First-principles data

We ran r2SCAN+U+rVV10 on Fe2O(NO3)4 [Fdd2] and found that its formation energy is -0.63 eV/atom.

We ran hybrid DFT (HSE06) on mullite-type Bi2Fe4O9 and found that its formation energy is -1.56 eV/atom.

When Zr13N15 [C2/m] is calculated with DFT (r2SCAN), the formation energy is -1.84 eV/atom.

We ran DFT (r2SCAN) on Mg12Hf11CrB47C [Cm] and found that its formation energy is -0.55 eV/atom.

We ran DFT (r2SCAN) on Ho2MgRu2Si3 [Cmcm] and found that its formation energy is -0.76 eV/atom.

We ran optB86b-vdW on IrPtSn2 [P-3m1] and found that its formation energy is -0.40 eV/atom.

When BaYCuTe3 [Cmcm] is calculated with DFT (r2SCAN), the formation energy is -1.48 eV/atom.

When chalcopyrite BeSiSb2 [I-42d] is calculated with HSE06+D3, the formation energy is 0.06 eV/atom.

When RuOsTe4 [P2_1/c] is calculated with r2SCAN+rVV10, the formation energy is -0.28 eV/atom.

We ran r2SCAN+rVV10 on CsLi3Si4O10 [C2/m] and found that its formation energy is -2.85 eV/atom.

When MoRe7Al4 [P2/m] is calculated with DFT (r2SCAN), the formation energy is -0.29 eV/atom.

When ZrSi2N4 [P-3m1] is calculated with DFT (r2SCAN), the formation energy is -1.20 eV/atom.

We ran DFT (r2SCAN) on Sc3Hf11C13 [R3m] and found that its formation energy is -0.99 eV/atom.

We ran DFT (r2SCAN) on Pd8AsS7 [P1] and found that its formation energy is -0.40 eV/atom.

When NaBiO3 [R3c] is calculated with r2SCANh, the formation energy is -1.19 eV/atom.

When CeUSb2 [R-3m] is calculated with DFT (r2SCAN), the formation energy is -1.07 eV/atom.